Calculated properties

crystal	system	theory	remark	thermochemical reaction threshold ΔE(0 K) [eV]
reaction Si2H5Cl(g) + e⁻ → SiH3SiHCl⁺(g) + H⁻(g) + e⁻	parent molecule: chlorodisilane	PBE0-D3(BJ)//ωB97X-D3(BJ)	not checked against measurements	10.45
gas-phase dissociative ionization e⁻ + MoF5(NHMe) → MoF5⁺ + NHMe + 2 e⁻	-	B2GP-PLYP-D3(BJ)//ωB97X-D3(BJ)	not checked against measurements	12.39
gas-phase dissociative ionization e⁻ + ZnHEt → ZnH + C2H5⁺ + 2 e⁻	-	B2GP-PLYP-D3(BJ)//ωB97X-D3(BJ)	not checked against measurements	10.90
the gas-phase dissociative electron attachment e⁻ + HfF(NMe2) → HfF + NMe2⁻	-	PBE0-D3(BJ)//ωB97X-D3(BJ)	not checked against measurements	3.42
gas-phase negative ion formation via e⁻ + GeCl2I → GeClI⁻ + Cl	-	B2GP-PLYP-D3(BJ)//ωB97X-D3(BJ)	not checked against measurements	0.43
gas-phase dissociative electron attachment e⁻ + YCl2(OMe) → YCl2 + OCH3⁻	-	CCSD(T)//ωB97X-D3(BJ)	not checked against measurements	3.62
gas-phase ion-pair formation e⁻ + SiH(NsBu2) → SiH⁻ + NsBu2⁺ (rearranged) + e⁻	-	ωB97M-V//ωB97X-D3(BJ)	not checked against measurements	7.38
reaction CoOF2(g) + e⁻ → CoF2⁺(g) + O⁻(g) + e⁻	-	ωB97M-V//ωB97X-D3(BJ)	not checked against measurements; unsure, as CCSD(T) disagrees	11.19
gas-phase ZrO(OH)⁺ production via e⁻ + ZrO(OH)2 → ZrO(OH)⁺ + OH + 2e⁻	-	ωB97M-V//ωB97X-D3(BJ)	not checked against measurements	11.93
the gas-phase dissociative electron attachment e⁻ + SiF2(OMe) → SiF(OMe)⁻ + F	-	PBE0-D3(BJ)//ωB97X-D3(BJ)	not checked against measurements	4.37
gas-phase dissociative ionization e⁻ + Sn(NEtMe) → Sn + NEtMe⁺ (rearranged) + 2 e⁻	-	ωB97M-V//ωB97X-D3(BJ)	not checked against measurements; an atom's spin-orbit lowering may be too small	7.62
gas-phase negative ion formation via e⁻ + CFBr3 → CFBr2⁻ + Br	-	ωB97M-V//ωB97X-D3(BJ)	not checked against measurements	0.14
gas-phase ion-pair formation e⁻ + SiMe(NHMe) → Si(NHMe)⁺ + CH3⁻ + e⁻	-	B2GP-PLYP-D3(BJ)//ωB97X-D3(BJ)	not checked against measurements	9.66
gas-phase ion-pair formation e⁻ + Sb(iPr)Cl2 → Sb(iPr)Cl⁺ + Cl⁻ + e⁻	-	ωB97M-V//ωB97X-D3(BJ)	not checked against measurements	7.57
gas-phase dissociative electron attachment e⁻ + ZnMe(CH2tBu) → ZnMe⁻ + CH2tBu	-	PBE0-D3(BJ)//ωB97X-D3(BJ)	not checked against measurements	2.13
the gas-phase ion-pair formation e⁻ + AlCl3(AsH3) → AlCl3⁻ + AsH3⁺ + e⁻	-	B2GP-PLYP-D3(BJ)//ωB97X-D3(BJ)	not checked against measurements	9.03